DFT results

[r2SCAN on HSE06 geometries] wurtzite gallium mononitride, nearest-neighbor V_Ga–F_i pair, charge -1, spin 1/2, about C1 symmetry, nucleus: Ga with 4 N at 1.94 to 1.95 Å, 4.69 Å from the atom with the most spin (remark: rough, as it's sensitive to the k-mesh; the isotropic part lacks core polarization; in a test radical the isotropic part was over 25% off the all-electron value): isotropic ⁶⁹Ga hyperfine coupling a = 10.6 MHz, axial ⁶⁹Ga hyperfine coupling b (A∥ = a + 2b) = 2.18 MHz